Calculated properties

When a surface Ru atom (bonded to 6 Al and 4 Ru, and to F of the adsorbate; level with the adsorbate-free surface's top heavy atom) beside reacted XeF2 (split into Xe (on Ru), F (on Al) and F (on Al and Ru)) on bare RuAl(110) surface (coverage 1.00 per nm²) is calculated with r²SCAN ΔSCF on r²SCAN+rVV10 geometries (remark: its lab check passed, but had no case like this; other products may be lower), the Ru 3d5/2 core-level shift with respect to the substrate line is -0.15 eV, the initial-state contribution to the substrate-referenced ruthenium 3d5/2 binding-energy shift is -0.01 eV and the relaxation contribution to the Ru 3d5/2 chemical shift with respect to the substrate peak is -0.14 eV.
We ran ωB97M(2)//PBE0-D3(BJ) on the gas-phase reaction W(NEt2)6 + H2O → W(NEt2)5(OH) + HNEt2 (remark: not checked against measurements; the barrier from the reactants' complex may be much higher) and found that its Δ‡H (one step, 298 K, from separated reactants) is 221.3 kJ/mol.
When the gas-phase dissociative ionization e⁻ + SiMeBr → SiBr⁺ + CH3 + 2 e⁻ is calculated with B2GP-PLYP-D3(BJ)//ωB97X-D3(BJ) (remark: not checked against measurements), the thermochemical threshold E_th(0 K) is 10.23 eV.
We ran HSE06 on interstitial Ti in Si2N2O (Cmc21) (in the lowest form on its migration path) (remark: a rival form or path lies close; not checked against measurements) and found that its Ω_rel for q = +2 with E_F at the valence-band maximum is -5.3 Å^3 and its charge-state +2 relaxation volume, Fermi level pinned to the conduction band edge is 13.2 Å^3.
When splitting of Zn(C2H5)2* into co-products Zn(C2H5)* and C2H5* on the (110) face of molybdenum is calculated with harmonic transition-state theory on rev-vdW-DF2 (remark: this method missed its lab check on barriers; the saddle has no imaginary mode on a rigid slab; it probably has a faster way to split), the base-10 logarithm of the forward reaction rate constant in s⁻¹ at 200 °C is 12.4, the base-10 logarithm of the forward reaction rate constant in s⁻¹ at 300 °C is 12.4, the base-10 logarithm of the forward reaction rate constant in s⁻¹ at 400 °C is 12.4, the lg(k_rev/s⁻¹) at 300 °C, site-normalised, unit coverages is 5.2 and the log₁₀ of the surface reaction probability per collision from the gas phase at 300 °C is 0.0.
When SiCH2CHCH2 adsorbed on CoSi2(110) exposing both Co and Si atoms is calculated with r²SCAN+rVV10//rev-vdW-DF2 (remark: the same calculation in rev-vdW-DF2 missed its lab check), the formation energy E_f with respect to gaseous CH4, SiH4 and H2 is 1.85 eV.
We ran r²SCAN ΔSCF on r²SCAN+rVV10 geometries on a surface Ga atom (bonded to 4 O, and to Cl of the adsorbate; 2.1 Å below the adsorbate-free surface's top heavy atom) beside intact adsorbed HfCl4 on bare amorphous InGaZnO4 (coverage 0.86 per nm²) (remark: its lab check passed, but had no case like this; one small patch, and a learned potential made the glass) and found that its Ga 2p3/2 core-level shift with respect to the substrate line is 0.58 eV, its initial-state contribution to the substrate-referenced gallium 2p3/2 binding-energy shift is 0.41 eV and its relaxation contribution to the Ga 2p3/2 chemical shift with respect to the substrate peak is 0.17 eV.
When wurtzite AlN with Yb on 33.3% of the cation sites (stress-free, one quasi-random Al32Yb16N48 cell) is calculated with r2SCAN (remark: the same calculation in r2SCAN+rVV10 missed its lab check), the high-frequency relative permittivity ε_∞ perpendicular to c is 4.98 and the ε_∞,∥ is 5.14.
When an In atom (bonded to 7 O; 2.93 Å from the defect) at interstitial H (charge -1; as a hydroxyl; nearest metals In at 2.5 Å, In at 2.6 Å, In at 2.7 Å, Zn at 2.8 Å and In at 2.8 Å) in amorphous oxide with a metal composition of In:Ga:Zn = 3:1:1 is calculated with r2SCAN (remark: such values missed their lab check, which had only other elements; a learned potential made the glass; metals trap two of the electrons, and in HSE06 such forms are almost never as stable as charge +1; includes a lasting rearrangement of the glass), the ¹¹⁵In quadrupolar coupling constant C_Q is 141 MHz and the η (EFG) is 0.36.
When SiHCl3 adsorbed on clean Ge(100)-(2×2), primitive cell, buckled dimers (coverage 0.78 per nm², intact) is calculated with rev-vdW-DF2//r²SCAN+rVV10 (remark: the same calculation in r2SCAN+rVV10 missed its lab check; at best metastable, as a reacted form is lower in r2SCAN+rVV10), the adsorption energy (negative if bound) is -0.41 eV.
We ran optB88-vdW//rev-vdW-DF2 on the reaction Ru(EtCp)(dmpd)* → Ru(cyclo[C(CHCH3)CHCHCHCH])(dmpd)* + H* on Ru(0001) precovered with 1.3 (EtCp) per nm² (1.59 nm² cell, dmpd: 2,4-dimethylpentadienyl) (remark: the same calculation in rev-vdW-DF2 missed its lab check on clean surfaces' barriers) and found that its E_a from the adsorbed reactant is 0.57 eV and its ΔΔE_TS (covered − clean, each vs. gas phase) is 0.33 eV.
We ran r²SCAN+rVV10 on the reaction SiCl4(g) + H* → SiCl3* + HCl(g) (exchange with a surface group; the two bonds swap partners) at a surface Si atom on (110) face of silicon capped with hydrogen atoms (1.25 nm² cell) (remark: not checked against measurements) and found that its adsorption energy before reaction, E(adsorbed) − E(separated) is -0.29 eV, its reaction energy from separated reactants to separated products is 0.77 eV, its reaction energy to the adsorbed product state, referenced to the separated reactants, before desorption is 0.56 eV and its desorption energy E_des (gaseous product) is 0.21 eV.
We ran PBEsol on r²SCAN+rVV10 geometries on rutile TiO2 with 2 Al for Ti and 1 O vacancy in 16 formula units (lowest arrangement found, (001) film at -1% biaxial strain, space group Fmm2, the ideal rutile cell's axes a ≤ b) (remark: this method missed its lab check; the rutile cell can't hold a distortion that may lower it) and found that its optical dielectric constant ε_opt (E ∥ a) is 6.31, its bb component of the electronic dielectric tensor is 6.31 and its ε_∞ along c is 7.67.
We ran r2SCAN on a Zn atom (bonded to 4 O; to 5 O without the defect; 2.88 Å from the defect) at an O vacancy holding one H (charge +1; as H on metal; the missing O was bonded to 1 Ga and 3 Zn; nearest metals Zn at 1.7 Å, Zn at 1.9 Å, Zn at 2.2 Å, Ga at 2.9 Å and Zn at 2.9 Å) in amorphous oxide with a metal composition of In:Ga:Zn = 1:3:6 (remark: not checked against measurements; a learned potential made the glass; without the cell's charged background, about 0.2 eV higher per unit of positive charge; with the core hole its sign may differ) and found that its Zn 1s BE shift (initial state only) vs. mean Zn BE of the defect-free film is 0.24 eV and its initial-state Zn 1s core-level binding energy shift relative to the same atom in the defect-free structure is 0.22 eV.
We ran rev-vdW-DF2 on the surface reaction SiCl2I2* → SiClI2* + Cl* on the Si-terminated IrSi(011) surface (axes b < a < c) (remark: not checked against measurements) and found that its Δ_rE for separately adsorbed species is -1.79 eV.
When the gas-phase reaction IrHF5 → IrF4 + HF is calculated with transition-state theory on ωB97M-V//PBE0-D3(BJ) (remark: not checked against measurements; a lower saddle may have been missed), the log10 k_uni (s⁻¹) in the high-pressure limit at 200 °C is 6.3, the log10 k_uni (s⁻¹) in the high-pressure limit at 300 °C is 7.6 and the log10 k_uni (s⁻¹) in the high-pressure limit at 400 °C is 8.6.